Simulation summary

O-vacancy defect in low-density a-InGaZnO4 (5.24 g cm⁻³), site-averaged by DD-PBE0 (remark: a learned potential made the glass; may be too deep; leaves out levels buried in the valence band, so may be too shallow) => filled Kohn-Sham defect level relative to the conduction band minimum (charge 0) -2.80 eV